Computed values

The Ga–H complex (Ga_{Si}–Hᵢ) in α-quartz SiO₂ (net magnetization 0 μB (q = 0), 1 μB (q = -1)) was studied in HISS (remark: it has rearranged away from the named sites; one charge is never the lowest (negative U); one vibration describes it poorly; from an extrapolated curve; such barriers missed their lab check, and real ones can be far lower), where its classical capture barrier from the configuration-coordinate curves (electron capture at charge 0) equals 1.18 eV, its Marcus capture barrier (electron capture at charge 0) equals 0.45 eV and its Marcus capture barrier (hole capture at charge -1) equals 1.96 eV.
An O atom (bonded to 1 In, 1 Ga and 1 Zn; 3.93 Å from the defect) at interstitial H (charge +1; as a hydroxyl; nearest metals Ga at 2.2 Å, Zn at 2.3 Å, Zn at 2.4 Å, In at 3.1 Å and Ga at 3.1 Å) in low-density non-crystalline InGaZnO₄ (mass density 4.75 g/cm³) was studied in HSE06 on r2SCAN geometries (remark: such values missed their lab check; a learned potential made the glass; includes a lasting rearrangement of the glass), where its quadrupole coupling C_Q of ¹⁷O equals 4.46 MHz.